Simulation summary

Q: What does r2SCAN+rVV10 give for C8H14N2O9Sr (No. 15)?
A: The bulk modulus is 28 GPa.

Q: What does r2SCAN give for intermetallic La3Fe2Ga9 (No. 71)?
A: The bulk modulus is 75 GPa.

Q: What does r2SCAN give for Sr2AuN (strontium gold nitride) (No. 63)?
A: The bulk modulus is 52 GPa.

Q: What does r2SCAN give for Sr3Ge2O7 (No. 139)?
A: The bulk modulus is 152 GPa.

Task: estimate the r2SCAN+rVV10 result for HfZrSe6 (Pm).
Answer: bulk modulus 38 GPa

Task: estimate the r2SCAN result for La6AlSn (P4/mmm).
Answer: bulk modulus 41 GPa

Task: estimate the r2SCAN result for intermetallic Y4Mg3Co2 (No. 10).
Answer: bulk modulus 47 GPa

Q: What does r2SCAN give for intermetallic BaRh3Cu2 (No. 191)?
A: The bulk modulus is 125 GPa.